Simulation summary

1. low-density a-InGaZnO4 model with ρ = 4.75 g·cm⁻³, In atom (neighbours O at 2.06, 2.18, 2.25 and 2.32 Å; H at 1.72 Å; nearest metal Zn at 3.11 Å; 1.72 Å from the defect) at interstitial H (charge -1; as H on metal; nearest metals In at 1.7 Å, Zn at 3.2 Å, Ga at 3.4 Å, Ga at 3.7 Å and Zn at 3.8 Å): HSE06 ΔSCF on r2SCAN geometries (remark: not checked against measurements; a learned potential made the glass; usually not the lowest form at this charge; without the cell's charged background, about 0.2 eV higher per unit of positive charge) In 3d BE shift vs. mean In BE of the defect-free film -0.53 eV